| Crystal | Case | Functional | Remark | s-projected atomic spin population (PAW sphere) [electrons] | p spin population ρp inside the atom's PAW sphere [electrons] | d spin density integrated over the atom's PAW sphere [electrons] |
|---|---|---|---|---|---|---|
| InGaZnO₄ (amorphous, low density, 4.75 g/cm³) | In atom (neighbours O at 2.06, 2.12, 2.13, 2.18 and 2.20 Å; nearest metal Ga at 3.01 Å; 4.63 Å from the defect) at an O vacancy (charge +1; the missing O was bonded to 2 Ga and 1 Zn; nearest metals Ga at 1.7 Å, Ga at 1.9 Å, Zn at 2.3 Å, Ga at 3.6 Å and In at 3.8 Å) | LAK on r²SCAN geometries | a learned potential made the glass; this form is never the stable one in HSE06 | 0.004 | 0.004 | 0.001 |